| Formula | Functional | Result |
|---|---|---|
| O/Rh/Rh/Ru(0001) | r2SCAN (VASP, free layers: 2, k points: 12, layers: 4) | O adatom adsorption energy (1/4 ML) -2.29 eV; adsorption energy E_ads of the O added between 1/4 and 1/2 ML -1.50 eV; ΔE_ads(O, 1/2 → 1 ML) -0.8 eV |
| adsorbed oxygen on a single-layer Al skin on Mo(110) | BEEF-vdW (VASP, free layers: 2, k points: 12, layers: 4) | O adatom adsorption energy (1/4 ML) -4.28 eV; O–surface stretching frequency at 1/4 ML 437 1/cm |
| oxygen adlayer on a Pd(111) slab strained by +1.5% | RPA (VASP) | O adatom adsorption energy (1/4 ML) -1.36 eV; adsorption energy E_ads of the O added between 1/4 and 1/2 ML -0.82 eV |
| a Σ17(530) grain boundary in Mo with O in hole 1 | LDA (SIESTA, on a learned potential's structure, basis: double-ζ polarised, mesh ang: 28, transmission mesh ang: 130) | specific resistance AR 0.872 fΩ m² |
| Ir Σ3(112) with S_i at GB site 1 | LDA (SIESTA, on a learned potential's structure, single-ζ) | specific resistance AR 0.591 fΩ m² |
| hop of antimony along Si(III)-O-Si(IV) at the interface between silicon (110) and SiO2 (structural model C, across site 5 with a bond angle of 132° at O) | HSE06 | energy difference for the hop (final minus initial) 0.140 eV |
| Sb substituting for Ge in plane 1 at the interface of amorphous Ti0.33(Si,Ge)0.67 on Si0.5Ge0.5 (site 4, with 2 Ti, 2 Ge and 1 Si neighbors, sample 2) | r2SCAN | ΔV on dopant incorporation 7.85 Å3; remaining energy difference once the dopant is removed 7e-05 eV; absolute residual volume change after dopant removal 0.10 Å3 |
| formation of H3Si–SiH(OH)–SH from SiH(OH) and H3Si–SH by insertion | MP2 (Psi4) | ΔrE -194.56 kJ/mol |
| the insertion of SiHCl into H3Si-SiH3 | HSE06 (PySCF) | S–T splitting of the inserting fragment 121.17 kJ/mol |
| formation of H3Si–SiF2–OH from SiF2 and H3Si–OH by insertion | MP2 (Psi4) | ΔrE -164.82 kJ/mol |
| Ir Σ13(320) GB with Cl substituted for Ir at the open site | PET-MAD (a learned potential) | segregation energy per defect -2.52 eV; GB expansion eGB 1.18 Å |
| surface oxygen on a monolayer Ru film on Re(0001) after 30 × 10⁻⁶ Torr·s of O2 at 400 K | BEEF-vdW (VASP) | differential O adsorption energy at the final coverage -1.82 eV; average O adsorption energy -2.38 eV |
| O2 on a Pt monolayer on Ir(111) with 3/8 ML of preadsorbed O away from the pair | r2SCAN (our DFT code, free layers: 2, k points: 12, layers: 4, spin orbit: False, vacuum ang: 18) | E_act (O2 diss.) 0.82 eV; ΔE for dissociative adsorption of O2 0.45 eV; work function of the surface without the incoming O2 6.10 eV |
| Ru (10-12) grain boundary with O at interstitial site 1 | LDA (CP2K, on a learned potential's structure, grid ry: 600, mesh ang: 28, transmission mesh ang: 130) | specific resistance AR 0.73 fΩ m² |
| Si migration along O-Si⁴⁺-O at the Si(110)/SiO2 interface (model A, around site 8, Si-O-Si angles 129° and 153°) | r2SCAN (VASP, relaxed, arrangements: 3) | E_f (relative to the atom in c-Si) 3.75 eV |
| a Σ5(310) grain boundary in Cu, second form, with O in hole 2 and S for its tight atom | r2SCAN | segregation energy per defect -1.21 eV; interfacial energy of the grain boundary -0.65 J m-2; GB expansion eGB 1.51 Å |
| Σ17(410) grain boundary in Ir, second form, with S in hole 1 and N for its roomy atom, in a 2-fold cell | PET-MAD (a learned potential, grain ang: 15, relaxed ang: 10) | segregation energy per defect -0.85 eV; GB expansion eGB 0.763 Å |
| adsorbed oxygen on a single-layer Mo skin on Pd(111) | r2SCAN (our DFT code) | O adatom adsorption energy (1/4 ML) -4.26 eV |
| arsenic impurity replacing the silicon atom at site 1 (surrounded by 4 Si) in atomic layer 3 of sample 23 of an amorphous Ti0.50(Si,Ge)0.50 contact to Si0.5Ge0.5 | r2SCAN (our DFT code, on VASP's structure, k points: 4) | ΔE_seg (bulk reference) -0.62 eV; electron barrier height shift -0.590 eV |
| Ga impurity occupying Si site 5 in layer 1 of an amorphous Ti0.50Si0.50 contact to Si (2 Ti and 3 Si neighbors, wide sample 9) | HSE06 (VASP, unrelaxed) | ΔE_seg (bulk reference) -1.29 eV; electron barrier height shift 0.088 eV |
| O hop in SiO2 (amorphous, model A, path Si(4+)-O-Si(4+), across #1, Si-O-Si 119 deg) | HSE06 | energy barrier for the hop 1.37 eV |
| O2 on bare (0001)-oriented osmium | the mean of r2SCAN and BEEF-vdW | E_act (O2 diss.) 0.00 eV; ΔE for dissociative adsorption of O2 -4.89 eV; work function of the surface without the incoming O2 5.47 eV |
| Ru (10-12) grain boundary with C at interstitial site 1 | PET-MAD (a learned potential) | segregation energy per defect -0.12 eV; interfacial energy of the grain boundary 0.63 J m-2; GB expansion eGB 0.391 Å |
| oxygen on a monolayer of Pt on Pd(111) | BEEF-vdW (VASP, free layers: 2, k points: 12, layers: 4) | O adatom adsorption energy (1/4 ML) -1.03 eV |
| B in a void of the film (site 3, with 1 Ti, 2 Ge and 1 Si as neighbours) at a contact of amorphous Ti0.50(Si,Ge)0.50 on Si0.5Ge0.5, sample 4 | HSE06 with spin–orbit coupling | ΔE_seg (bulk reference) -0.91 eV; electron barrier height shift 0.187 eV |
| S at film void site 2 (neighbors Ti ×1, Si ×4) in a-Ti0.50Si0.50/Si contact stack sample #1 | HSE06 with spin–orbit coupling | ΔE_seg (bulk reference) -2.80 eV; electron barrier height shift 0.07 eV |
| adsorbed oxygen on a single-layer Tc skin on Os(0001) | the mean of r2SCAN and BEEF-vdW | O adatom adsorption energy (1/4 ML) -3.73 eV; adsorption energy E_ads of the O added between 1/4 and 1/2 ML -3.36 eV; ΔE_ads(O, 1/2 → 1 ML) -2.98 eV; ΔWF at 1/4 ML coverage 0.08 eV; O–surface stretching frequency at 1/4 ML 512 1/cm; swap energy of the two topmost layers of the oxygen-covered surface 0.41 eV/atom |
| O_ads on Ir(111) covered with one monolayer of Tc (strain = +4.5%) | r2SCAN (our DFT code, free layers: 2, k points: 12, layers: 4) | O adatom adsorption energy (1/4 ML) -4.20 eV; adsorption energy E_ads of the O added between 1/4 and 1/2 ML -3.84 eV |
| oxygen adlayer on a Re(0001) slab strained by +5% | r2SCAN (VASP, cutoff ev: 550, free layers: 3, k points: 16, layers: 7) | O adatom adsorption energy (1/4 ML) -4.07 eV; adsorption energy E_ads of the O added between 1/4 and 1/2 ML -3.90 eV; ΔE_ads(O, 1/2 → 1 ML) -3.37 eV |
| oxygen adsorbed on -2%-strained Ta(110) with a subsurface Rh layer | the mean of r2SCAN and BEEF-vdW | O adatom adsorption energy (1/4 ML) -5.10 eV; adsorption energy E_ads of the O added between 1/4 and 1/2 ML -4.72 eV; swap energy of the two topmost layers of the oxygen-covered surface 1.1 eV/atom |
| a Σ13(320) grain boundary in Mo, second form, with C in hole 2 | r2SCAN | segregation energy per defect -2.61 eV; GB expansion eGB 0.352 Å |
| Si-site Sb at the junction of amorphous Ti0.50Si0.50 with Si (sample no. 10, layer 1, site no. 2, local environment: 2 Ti, 2 Si) | HSE06 with spin–orbit coupling | ΔE_seg (bulk reference) -1.40 eV; electron barrier height shift -0.114 eV |